Computed values

ωB97X-D3(BJ) run on gaseous Ge(SH)2, name: bis(sulfanyl)germanium finished: r(Ge-S) (center to ligand) = 2.219 Å, S–Ge–S interatomic angle = 94 °
PBEsol + SOC + Boltzmann transport run on C/OsAl(110), CsCl-type substrate, one adsorbed C atom per cell, simulation cell covering 102 Å² of surface (remark: the same calculation in r2SCAN missed its lab check on pure metals; the bare face reconstructs in this cell) finished: 1 - p (0 for a specular surface) = 0.564, surface-scattering contribution to the resistivity–thickness product per surface, thick-film limit, averaged over current directions = 6.56 μΩ cm nm, thickness-normalised excess resistivity Δρ·d for one surface of a thick film, current in the [001] direction = 4.75 μΩ cm nm, thickness-normalised excess resistivity Δρ·d for one surface of a thick film, current in the [1-10] direction = 8.35 μΩ cm nm, cross section for diffuse scattering per defect = 9.2 Å², ρt (defective) − ρt (clean), scaled to an areal defect density of 1 nm⁻² = 1.06 μΩ cm nm
rev-vdW-DF2 run on N adsorbed on Si-terminated TaSi2(10-12), 1.0 N/nm², most stable site finished: N height above the topmost atoms of the clean surface = -0.18 Å, r(N–nearest Si) = 1.75 Å, r(N–nearest Ta) = 2.01 Å, AIM atomic charge q_N = -1.63 e
ωB97M-V//ωB97X-D3(BJ) run on gaseous CF3SF5, name: trifluoromethylsulfur pentafluoride finished: fluorine 2p content of the orbital containing the added electron in the relaxed negative ion = 58 %, sulfur 3s content of the orbital containing the added electron in the relaxed negative ion = 27 %, sulfur 3p content of the orbital containing the added electron in the relaxed negative ion = 11 %, excess-electron orbital RMS radius (optimised anion) = 1.7 Å
r²SCAN+rVV10 on rescaled rev-vdW-DF2 geometries run on subsurface interstitial P under the Ir(111) surface, 1.7 P atoms/nm², most stable site 2.15 to 4.3 Å deep (remark: the same calculation in rev-vdW-DF2 missed its lab check on pure metals; a host atom moved far off its site) finished: E_abs = E(host + P) − E(host) − [E(PH3, gas) − 3/2 E(H2, gas)] = 2.68 eV, E − E(P on surface) = 5.09 eV
GGA-PBEsol run on two layers of pseudomorphic Re on Ru(0001) (remark: the added element's arrangement is assumed) finished: workfunction = 5.26 eV
ωB97M-V//ωB97X-D3(BJ) run on unimolecular decomposition of the isolated, weakly bound Ni(C2H4)(CO)3⁻ complex to Ni(CO)3⁻ and C2H4 (remark: not checked against measurements) finished: dissociation energy (T = 0 K) = 0.10 eV
transition-state theory on optB88-vdW//r²SCAN+rVV10 (no better than guessing on published processes) run on amorphous MoO3 with 4.1 OH per nm² (a model of molybdenum's native oxide) versus amorphous Si3N4 with 4.3 NH2 and 4.3 NH per nm², initial uptake of MoF6 with no inhibitor, precursor at 10 Pa (remark: r2SCAN+rVV10 missed its lab check on sticking probabilities; first steps on ideal surfaces, not a film's selectivity; one patch of a glass that a learned potential made; the limits are for a further step that takes 1 s or no time; the slab has a lower form; this approach missed its lab check on selectivity; uptake on oxidised Mo is rough) finished: lower end of the estimated range of log10 of the oxidised Mo versus Si3N4 uptake-rate ratio at 250 °C = -11.1, lower end of the estimated range of log10 of the oxidised Mo versus Si3N4 uptake-rate ratio at 400 °C = -8.1, lower end of the estimated range of log10 of the oxidised Mo versus Si3N4 uptake-rate ratio at 550 °C = -7.3, upper bound of the log10 uptake-rate ratio of oxidised Mo to Si3N4 at 250 °C = -4.1, upper bound of the log10 uptake-rate ratio of oxidised Mo to Si3N4 at 400 °C = -2.4, upper bound of the log10 uptake-rate ratio of oxidised Mo to Si3N4 at 550 °C = -1.6
LAK + Boltzmann transport run on Mo/Si-terminated A15 Mo3Si(100) under a thin melt-quenched Al2O3 layer, 52 atoms/nm² layer, averaged over 2 samples, 95 Å² surface cell (remark: the same calculation in r2SCAN missed its lab check on pure metals; a learned potential made the layer) finished: 1 - p (0 for a specular surface) = 0.536, surface-scattering contribution to the resistivity–thickness product per surface, thick-film limit, averaged over current directions = 10.80 μΩ cm nm, product of film thickness and extra resistivity from each surface of a thick film, along the less resistive of two surface axes at right angles = 10.78 μΩ cm nm, resistivity increase times film thickness per surface in the thick-film limit, for current along the more resistive of two perpendicular surface axes = 10.82 μΩ cm nm
r²SCAN-D4//ωB97X-D3(BJ) run on the gas-phase dissociation CoBr2 → CoBr + Br (remark: not checked against measurements) finished: energy required to break the bond at T = 0 K = 3.75 eV
RPBE on rescaled r²SCAN geometries run on Ta in Im-3m, H-N interstitial pair, 108-atom host supercell (remark: not checked against measurements; only an order of magnitude, with no vibrational entropy) finished: log₁₀ K_pair at 100 °C (dilute-limit equilibrium ratio of pair concentration to the product of isolated-solute concentrations, all per host atom) = 1.1, log₁₀ K_pair at 400 °C (dilute-limit equilibrium ratio of pair concentration to the product of isolated-solute concentrations, all per host atom) = 0.9
HSE06 ΔSCF on r²SCAN geometries run on α-Al2O3, Pd-on-Al substitution (Pd_Al), charge +1, atom: Al with 6 O at 1.82 to 2.04 Å, 2.7 Å from the defect (remark: such values missed their lab check, which had only other elements) finished: Al 2p core-level binding energy shift from the defect-free crystal = 0.72 eV
ωB97M-V//ωB97X-D3(BJ) run on gaseous SF5, name: sulfur pentafluoride finished: adiabatic ionization potential = 9.60 eV, adiabatic electron affinity (AEA) = 4.11 eV
HSE06 on r²SCAN geometries run on amorphous phase of In-Ga-Zn-O with 2:1:1 cation stoichiometry, O atom (neighbours Zn at 1.99 Å (which has 4 O), In at 2.13 Å (4 O), In at 2.26 Å (6 O), In at 2.38 Å (5 O); 2.69 Å from the defect) at interstitial H (charge 0; as H on metal; nearest metals In at 1.9 Å, Ga at 2.5 Å, In at 3.0 Å, Zn at 3.2 Å and In at 3.3 Å) (remark: a learned potential made the glass; the structure isn't a minimum in HSE06; this form is never the stable one in HSE06) finished: s-orbital spin population in the atom's PAW sphere = 0.004 electrons, atomic p spin population (PAW sphere) = 0.186 electrons
r²SCAN+rVV10 run on acetic acid adsorbed on clean Mo(110), associative (non-dissociative) adsorption at 0.89 nm⁻² finished: shortest bond from adsorbate O to surface Mo = 2.13 Å, shortest bond from adsorbate C to surface Mo = 2.16 Å, largest change in d(C–O) from the free to the adsorbed molecule = 0.246 Å, largest change in d(C–H) from the free to the adsorbed molecule = 0.009 Å, largest change in d(O–H) from the free to the adsorbed molecule = 0.006 Å
r²SCAN ΔSCF on r²SCAN+rVV10 geometries run on Si(100)-(2×1), with one H on each dimer atom, Si atom (in H2ISi; bonded to 2 H and I, and to Si of the surface) of the adsorbed product of the step Si-H* + SiH2I2 → Si-SiH2I* + HI, coverage 0.85 per nm² (remark: its lab check passed, but had no case like this; the product may have lower forms) finished: silicon 2p3/2 ionisation energy referred to the adsorbate-free surface's vacuum level after calibration against a single measured line = 105.37 eV, XPS chemical shift of Si 2p3/2 from the substrate component = 1.52 eV, initial-state contribution to the Si 2p3/2 core-level shift relative to the substrate peak = 0.64 eV, core-hole screening contribution to the Si 2p3/2 BE shift relative to the substrate signal = 0.88 eV